Calculated properties

[DFT (r2SCAN)] zinc sulphide (P3m1): Fröhlich α (electrons) = 0.535, electron-polaron binding energy Eb = 23 meV, electron polaron mass = 0.22 m₀, average energy of the polar longitudinal-optic modes = 42 meV
[r²SCAN+rVV10 and r²SCAN] h-boron nitride: Fröhlich α (electrons) = 0.417, electron-polaron binding energy Eb = 75 meV, electron polaron mass = 0.62 m₀, average energy of the polar longitudinal-optic modes = 180 meV